Simulation summary

r²SCAN+rVV10 run on bare, unpassivated amorphous InGaZnO4, surface In atom (bonded to 4 O; 0.7 Å below the adsorbate-free surface's top heavy atom) beside reacted GaEt3 (split into C4H10Ga (on O) and C2H5 (on Ga)), at a coverage of 0.86/nm² (remark: one small patch, and a learned potential made the glass; other products may be lower) finished: length of the shortest indium–oxygen bond = 1.97 Å, max. In-O bond distance = 2.28 Å
r²SCAN+rVV10 run on clean bixbyite In2O3(111) surface, surface In atom (bonded to 5 O; 0.9 Å below the surface's top heavy atom; one of 12 alike) finished: length of the shortest indium–oxygen bond = 2.10 Å, max. In-O bond distance = 2.31 Å